Calculated properties

triclinic TlPbTiBr₆ (P1) | r2SCAN+U+rVV10 | hole effective mass at 8° from [11̄1] 3.0 m_e | hole effective mass at 21° from [101̄] 4.9 m_e | hole effective mass at 16° from [111] 13 m_e
monoclinic AuVI₆ (C2/m) | r2SCAN+U+rVV10 | closest Au–I contact distance 2.68 Å | closest V–I contact distance 2.70 Å
tetragonal MgZr₃ (I4/mmm) | r²SCAN | n(Zr 4d) per atom summed over filled states 3.3 | EF-referenced center of mass of the occupied Zr 4d partial DOS -1.21 eV
BaCa2ZnO4 (Cmcm) | r²SCAN | bulk elastic modulus 104 GPa
tetragonal CaYPd (I4mm) | r²SCAN | closest Y–Pd contact distance 2.92 Å | closest Ca–Pd contact distance 3.15 Å
CoSnF4 (P-1) | r2SCAN+U shifted to the HSE06 gap | direct absorption onset at α = 1 μm⁻¹ 4.53 eV | theoretical absorption onset relative to the band gap 0.12 eV | direct absorption onset at α = 10 μm⁻¹ 4.99 eV | direct contribution to the absorption coefficient at 589 nm 0.00 per μm | ideal solar cell efficiency for a 0.5 μm thick absorber with direct absorption only 0.0 %
orthorhombic Mg₈Rh₂Ag (Cmmm) | r²SCAN | unscreened plasma energy of the conduction electrons 4.67 eV | minimum unscreened plasma energy over polarizations 3.95 eV | lowest volume plasmon energy Ep 12.14 eV | −ε1/ε2 at 633 nm 0.41 | solar absorptivity of the opaque material 33 % | visible transmittance T_vis at a film thickness of 10 nm 28 %
tetragonal Fe₈Zn (I4/mmm) | r²SCAN | net magnetic moment μ 2.34 μ_B/atom